galena (lead monosulfide) in No. 225, (0 0 1) facet, 11.8 Å thick layer / HSE06@PBE / electron affinity 2.93 eV; vs lab value: PbS (Fm-3m): electron affinity = 4.6 eV (300 K)
In₂Al₂Sb₃As in No. 35 / MACE-MPA-0 (machine-learned potential) / volume 31.1 Å³ per atom